Simulation summary

Br-doped InGaZnO₄ (R3m, 2.78% of O sites substituted, 1.4×10²¹ cm⁻³), Ga and Zn on distinct layers, neutral supercell dopants, site coordinated by 1 Ga + 3 Zn, host r2SCAN lattice constants, m site symmetry, SOC neglected by LAK on r2SCAN geometries (remark: not checked against measurements) → E_F relative to the CB edge 1.303 eV
anatase-phase TiO₂ (space group I41/amd) with 3.12% of the Ti atoms replaced by W (9.1×10²⁰ cm⁻³), periodically repeated neutral dopants, lattice constants fixed at the undoped r2SCAN values, no SOC by TASK on r2SCAN geometries (remark: not checked against measurements) → Fermi energy measured from the bottom of the conduction band for rigid filling of the undoped host bands with as many electrons 0.431 eV, density of states at the Fermi energy for a rigid-band model of the pristine host with equal electron density 8.7e+21 per eV per cm³
Cl-doped rutile GeO₂ (P42/mnm) with 2.08% of the O sites substituted (1.5×10²¹ cm⁻³), periodically repeated neutral dopants, lattice constants fixed at the undoped r2SCAN values, no SOC by HSE06 on r2SCAN geometries (remark: not checked against measurements) → penetration of the Fermi level into the conduction band of the impurity-free host with as many electrons in a uniform positive background 1.353 eV
wurtzite-phase CdS (P6_3mc) with an Ga concentration of 5.5×10²⁰ cm⁻³ (2.78% of the Cd sites), periodically repeated neutral impurity, at the pure host's r2SCAN+rVV10 lattice constants, SOC not included by HSE06 on r2SCAN geometries (remark: not checked against measurements) → penetration of the Fermi level into the conduction band of the impurity-free host with as many electrons in a uniform positive background 0.972 eV
BP (F-43m) at a substitutional Sn doping level of 6.7×10²⁰ cm⁻³ (B-site dopant fraction x = 1.56%), periodically repeated neutral dopants, lattice constants fixed at the undoped r2SCAN values, no SOC by TASK on r2SCAN geometries (remark: not checked against measurements) → E_F relative to the CB edge 0.172 eV
CdTe (F-43m) at a substitutional I doping level of 2.3×10²⁰ cm⁻³ (Te-site dopant fraction x = 1.56%), periodically repeated neutral impurity, at the pure host's r2SCAN+rVV10 lattice constants, SOC not included by LAK on r2SCAN geometries (remark: not checked against measurements) → penetration of the Fermi level into the conduction band of the impurity-free host with as many electrons in a uniform positive background 0.747 eV
AlP (F-43m) at a substitutional S doping level of 3.8×10²⁰ cm⁻³ (P-site dopant fraction x = 1.56%), periodically repeated neutral dopants, lattice constants fixed at the undoped r2SCAN values, no SOC by LAK on r2SCAN geometries (remark: not checked against measurements) → penetration of the Fermi level into the conduction band of the impurity-free host with as many electrons in a uniform positive background 0.214 eV
Ge_B-doped cubic BN (F-43m) at 6.25% B-site occupancy (5.3×10^21 cm^-3), periodically repeated neutral dopants, lattice constants fixed at the undoped r2SCAN values, no SOC by r2SCAN (remark: not checked against measurements) → Fermi energy measured from the bottom of the conduction band for rigid filling of the undoped host bands with as many electrons 1.126 eV, density of states at the Fermi energy for a rigid-band model of the pristine host with equal electron density 8e+21 per eV per cm³